Simulation summary

Ag1 Au1 Co2 Cu2 Sn2 (Pmmm, no. 47), 1 + 1 superlattice / SevenNet-0 (machine-learned potential) / cell volume per atom: 16 Å3/atom
RuIrNi4Al2C (P4mm), 1 + 1 superlattice / r²SCAN / density of states N(E) averaged over approximately E_F ± 0.4 eV: 0.626 states/eV per atom
F1 Ir1 Te1 (P3m1, no. 156) / r²SCAN+D3(BJ) / calculated energy gap: 0.7 eV
Ag1 Cu1 Mg1 Sn1 Te4 (P2, no. 3), 2 + 2 superlattice / r²SCAN / average distance between Cu and its 4 nearest neighbours: 2.586 angstrom / average distance between Ag and its 4 nearest neighbours: 2.772 angstrom
Fe1 Ga1 Ir1 Ti1 (F-43m, no. 216) / WC (remark: doubtful: it includes the strain energy of another functional's geometry) / formation enthalpy: -0.7 eV atom⁻¹
ordered TaMo₁.₅W₁.₅ (Pmmn, no. 59), 2 + 2 superlattice / EAM (force field) / bulk modulus B_0: 259 GPa
MoCr5 (Cmmm) / SevenNet-0 (machine-learned potential) / formation enthalpy: 0.0 eV atom⁻¹
Ca2Sn4Se3S3 (P2/c), 2 + 2 superlattice / LDA / formation enthalpy: -1.0 eV atom⁻¹
Ta3Nb3Te2 (R-3), 2 + 2 superlattice / PBEsol / formation enthalpy: -0.1 eV atom⁻¹
ordered YSi₁.₅Ge₁.₅ (Amm2, no. 38), 1 + 1 superlattice / PBEsol / density of states N(E) averaged over approximately E_F ± 0.4 eV: 0.326 states/eV per atom
PdPtTe2 (P-3m1), 1 + 1 superlattice / SevenNet-l3i5 (machine-learned potential) / cell volume per atom: 22 Å3/atom
CaC2-type LaC₂ / r²SCAN / density of states N(E) averaged over approximately E_F ± 0.4 eV: 0.285 states/eV per atom
NbNiPt (Pmmn), 2 + 2 superlattice / rMS-RPBEl / density of states N(E) averaged over approximately E_F ± 0.4 eV: 0.681 states/eV per atom
Ca1 S2 Y1 (P4/mmm, no. 123) / PBEsol / density of states N(E) averaged over approximately E_F ± 0.4 eV: 0.277 states/eV per atom
ordered Zr₀.₅Ti₀.₅Co₂ (F-43m, no. 216) / r²SCAN / formation enthalpy: -0.1 eV atom⁻¹
Hf1 Mo1 O8 Ta2 (P2/m, no. 10), 1 + 1 superlattice / HSE06+D3(BJ) / calculated energy gap: 1.3 eV
B2 Ti1 V1 (P2₁/m, no. 11), 4 + 4 superlattice / PET-MAD-S 1.6 (machine-learned potential) / cell volume per atom: 10 Å3/atom
As1 Ba1 Cu1 (P6₃/mmc, no. 194) / PET-MAD-S 1.6 (machine-learned potential) / cell volume per atom: 25 Å3/atom
Co4 Rh1 (C2/m, no. 12) / PET-OMat-S (machine-learned potential) / cell volume per atom: 12 Å3/atom
K1 O3 Ru1 (Pm-3m, no. 221) / r²SCAN / density of states N(E) averaged over approximately E_F ± 0.4 eV: 0.726 states/eV per atom
ordered Sn₀.₅Ge₀.₅Se₂ (I-4, no. 82), 1 + 1 superlattice / DD-PBE0 / median photon energy of the optical transitions: 5.444 eV
Cd1 Ni1 Pt1 Zr1 (F-43m, no. 216) / PBEsol / cell volume per atom: 16 Å3/atom
Co2 Hf4 Ni1 Pt1 (Pm, no. 6), 1 + 1 superlattice / N12 (remark: doubtful: it includes the strain energy of another functional's geometry) / formation enthalpy: -0.6 eV atom⁻¹
Mo2SiP (P21/c), 2 + 2 superlattice / rMS-RPBEl / calculated energy gap: 0.0 eV
ordered ZnGa₀.₅Al₀.₅ (C2/m, no. 12) / r²SCAN / a-axis lattice constant: 9.307 angstrom / b-axis lattice constant: 2.807 angstrom / unit cell dimension c: 4.808 angstrom / ρ: 6.101 g/cm³ / ⟨d_NN⟩: 2.766 angstrom / β (conventional cell): 99.73 deg
Ag1 In2 Ni1 (P-6m2, no. 187) / PBEsol / calculated energy gap: 0.0 eV
N2 W1 Zn1 (P6₃mc, no. 186) / RPA@r²SCAN / formation enthalpy: -0.3 eV atom⁻¹
Y4PdPtAl2 (Pmm2), 1 + 1 superlattice / HSE12 / density of states N(E) averaged over approximately E_F ± 0.4 eV: 0.612 states/eV per atom
LaYOs4 (F-43m), 1 + 1 superlattice / HSE06 / formation enthalpy: -0.1 eV atom⁻¹
Pd2 Pt2 V1 (P4/n, no. 85), 2 + 2 superlattice / PBEsol / cell volume per atom: 14 Å3/atom
rocksalt ZrC / HSE06 / density of states N(E) averaged over approximately E_F ± 0.4 eV: 0.113 states/eV per atom / polycrystalline shear modulus in the Voigt-Reuss-Hill approximation: 182.5 GPa / Young's modulus (Voigt–Reuss–Hill average): 436.2 GPa / C11: 496.7 GPa / C12: 109.1 GPa / C44: 175.4 GPa; vs measured: shear modulus = 168 GPa (average shear modulus), Young's modulus = 400 GPa (ceramic, typical value), C11 = 470 GPa (rock salt (B1)), C12 = 100 GPa (rock salt (B1)), C44 = 159 GPa (rock salt, single crystal)
Al1 In1 K2 Sb2 (P2/m, no. 10), 2 + 2 superlattice / SG4 (remark: doubtful: the gap is so narrow that the bands may be inverted) / electron effective mass: 0.16 m₀